Formula  Space group  Method  Remark  E_form [eV per atom]
ordered AlSeCl₀.₅Br₀.₅  Pmm2, No. 25  DFT-r2SCAN  doubtful: it includes the strain energy of another functional's geometry  -1.19
ordered Cd₀.₃₇₅Zn₀.₆₂₅S  P3m1, No. 156  PET-MAD-S 1.6 (machine-learned potential)  -  -0.92
Nb₂CIn MAX phase  -  LAK  doubtful: it includes the strain energy of another functional's geometry  -0.51
FeCo₃GeSi₃  R3, No. 146  DFT-PBE  -  -0.46
WTeO6  P21  DFT-PBE  doubtful: it includes the strain energy of another functional's geometry  -1.44
Hf₂VNbN₄  P6̄m2, No. 187  DFT-PBEsol  -  -1.51
Tl₂ZnSnS₄  C2/m, No. 12  MACE-MPA-0 (machine-learned potential)  -  -0.44
HfPtSe₄  P2/m, No. 10  PBE+D3(BJ)  -  -0.76
HfSnSi2O8  P2  MACE-MPA-0+D3(BJ) (machine-learned potential)  -  -2.71
InGaSbAs  R3m  DFT-PBEsol  -  -0.08
MgZnSiO₄  Imma, No. 74  DFT-PBEsol  -  -2.38
Lu2In3Al3  Pmm2  DFT-PBE  -  -0.32
Be₃Hg₂ZnTe₆  P3m1, No. 156  DFT-PBE  -  -0.24
Ru₂RhCo  Pmm2, No. 25  PET-OMat-S (machine-learned potential)  -  0.08
AgAu₂  I4/mmm, No. 139  DFT-PBEsol  -  -0.04
PbSiGe₂  P3m1, No. 156  DFT (LDA)  -  0.25